At the optB88-vdW//r2SCAN+rVV10 level, H2 adsorbed on a full inhibitor layer of 2,2,6,6-tetramethyl-3,5-heptanedione (enol) (bound by Hthd → C11H19O2* + ½ H2; 1.3 per nm²) on pristine W(110) (supercell area of 1.48 nm²) (remark: r2SCAN+rVV10 missed its lab check on layers' densities and losses) shows an E_ads of the molecule (negative = bound) of -0.13 eV.
According to r2SCAN+rVV10, MoCl5 adsorbed on a full inhibitor layer of aniline (bound by aniline → aniline*; 0.9 per nm²) on amorphous Al2O3 with a surface F density of 7.2 nm⁻² (supercell area of 1.11 nm²) (remark: not checked against measurements; includes a rearrangement of the surface; one patch of a glass that a learned potential made; the slab has a lower form) has an E_ads of the molecule (negative = bound) of -1.06 eV.
According to rev-vdW-DF2//r2SCAN+rVV10, HfCl4 adsorbed on a full inhibitor layer of CF3C2H4SH (bound by CF3C2H4SH → C3H4SF3* + ½ H2; 5.7 per nm²), less one molecule per cell, on bare Ru(0001) (1.57 nm² cell) (remark: not checked against measurements; the reference layer relaxed to a lower form) has an E_ads of the molecule (negative = bound) of -0.27 eV.
According to rev-vdW-DF2//r2SCAN+rVV10, tris(tert-butoxy)(hydroxy)silane adsorbed on a full inhibitor layer of (dimethylamino)trimethylsilane (bound by SiMe3(NMe2) + H* → SiC3H9* + C2H7N; 0.7 per nm²) on methylated a-SiO2 slab modeling SiOCH, bearing 2.8 Si-CH3 groups and 1.4 OH groups per nm² (supercell area of 1.45 nm²) (remark: not checked against measurements; one patch of a glass that a learned potential made; the slab may have a lower form) has an E_ads of the molecule (negative = bound) of -0.87 eV.